Calculated properties

compound & space group & case & method & remark & result \\
\hline
wolframite-type MgWO4 & - & Nb dopant on a W site (Nb(W)), growth conditions most conducive to defect formation & r2SCAN with HSE06 band edges & - & defect formation energy at the valence band maximum (q = 0) 1.86 eV; defect formation energy at the valence band maximum (q = -1) 2.98 eV \\
Ba10Bi7Sb3O30 & P-1, triclinic & interstitial H (H(i)), growth conditions most conducive to defect formation & r2SCAN with HSE06 band edges & further charges may be stable & defect formation energy at the valence band maximum (q = +1) 0.26 eV \\
Tb2Ti2O5S2 & I4/mmm, tetragonal & Al dopant on a Ti site (Al(Ti)), growth conditions most conducive to defect formation & r2SCAN with HSE06 band edges & - & defect formation energy at the valence band maximum (q = 0) 1.45 eV; defect formation energy at the valence band maximum (q = -1) 1.46 eV \\
Ga3O3(PO4) & R3m & V on Ga's site, in the growth that favours it most & r2SCAN with HSE06 band edges & - & defect formation energy at the valence band maximum (q = 0) 0.26 eV \\
Ag2VO2(AsO4) & P-1, triclinic & vanadium antisite on the As site, growth conditions most conducive to defect formation & r2SCAN with HSE06 band edges & further charges may be stable & defect formation energy at the valence band maximum (q = 0) 0.23 eV \\
B-Ta2O5 & - & Si dopant on a Ta site (Si(Ta)), growth conditions most conducive to defect formation & r2SCAN with HSE06 band edges & - & defect formation energy at the valence band maximum (q = +3) -1.59 eV; defect formation energy at the valence band maximum (q = +2) 0.67 eV \\
Ba(NO3)Cl & Pnma, orthorhombic & La dopant on a Ba site (La(Ba)), chemical potentials set by the host's decomposition products & r2SCAN with HSE06 band edges & - & defect formation energy at the valence band maximum (q = +1) -0.72 eV; defect formation energy at the valence band maximum (q = 0) 3.16 eV; defect formation energy at the valence band maximum (q = -1) 7.37 eV \\
double perovskite Ba2CaTeO6 & - & La dopant on a Ba site (La(Ba)), growth conditions most conducive to defect formation & r2SCAN with HSE06 band edges & further charges may be stable & defect formation energy at the valence band maximum (q = +1) -2.06 eV \\
K2UO4 & I4/mmm, tetragonal & Nb dopant on a U site (Nb(U)), growth conditions most conducive to defect formation & r2SCAN with HSE06 band edges & - & defect formation energy at the valence band maximum (q = 0) 1.54 eV; defect formation energy at the valence band maximum (q = -1) 2.94 eV \\
SrAl2GeO6 & C2/c, monoclinic & Al antisite on the Ge site (Al(Ge)), growth conditions most conducive to defect formation & r2SCAN with HSE06 band edges & further charges may be stable & defect formation energy at the valence band maximum (q = 0) 1.44 eV; defect formation energy at the valence band maximum (q = -1) 3.59 eV \\
BaTi2O5 & Pnma, orthorhombic & Nb dopant on a Ti site (Nb(Ti)), 4c site (0.27, 0.25, 0.9), most favorable growth conditions for this defect & r2SCAN with HSE06 band edges & - & defect formation energy at the valence band maximum (q = +1) -3.31 eV; defect formation energy at the valence band maximum (q = 0) 0.68 eV; defect formation energy at the valence band maximum (q = -1) 4.83 eV \\
Ba2NH & R-3m & O on N's site, in the growth that favours it most & r2SCAN with HSE06 band edges & further charges may be stable & defect formation energy at the valence band maximum (q = +1) -1.62 eV; defect formation energy at the valence band maximum (q = 0) 0.35 eV \\
SrSnO3 & Imma, orthorhombic & Cl dopant on an O site (Cl(O)), Wyckoff site 8g, x = 0.25, y = 0.04, z = 0.25, growth conditions minimizing the defect's E_form & r2SCAN with HSE06 band edges & further charges may be stable; The perfect crystal gains by a distortion that a defect or a carrier set off in another calculation, so it is probably unstable at 0 K, and these numbers are for the undistorted form & defect formation energy at the valence band maximum (q = +1) -0.26 eV \\
BaGe4O9 & P321 & Fe on Ge's site, site 1a at 0 0 0, in the growth that favours it most & r2SCAN with HSE06 band edges & further charges may be stable & defect formation energy at the valence band maximum (q = +1) -0.98 eV; defect formation energy at the valence band maximum (q = 0) 0.98 eV \\
LuNbO4 & P2/c, monoclinic & Co dopant on a Nb site (Co(Nb)), growth conditions most conducive to defect formation & r2SCAN with HSE06 band edges & further charges may be stable & defect formation energy at the valence band maximum (q = +1) 1.36 eV; defect formation energy at the valence band maximum (q = 0) 2.44 eV; defect formation energy at the valence band maximum (q = -1) 4.20 eV; defect formation energy at the valence band maximum (q = -2) 6.59 eV; defect formation energy at the valence band maximum (q = -3) 10.10 eV \\
GeAt4O12 & P-1, triclinic & At antisite on the Ge site (At(Ge)), chemical potentials set by the host's decomposition products & r2SCAN with HSE06 band edges & further charges may be stable & defect formation energy at the valence band maximum (q = +1) -1.18 eV \\